At the HSE06 with spin-orbit coupling where it matters, at 300 K level, AgCdGaTe$_3$ in Cm, no. 8 shows a m*$_{DOS}$,h (HSE06) of 0.36 m_0. At the HSE06 with spin-orbit coupling where it matters, at 300 K level, rock-salt InN in Fm-3m shows a m*$_{DOS}$,h (HSE06) of 9.05 m_0.